SevenNet-0 (machine-learned potential) run on WFe2Al (P4/mmm), Sn-for-Al substitution, 1 in 8 finished: substitution energy = 1.28 eV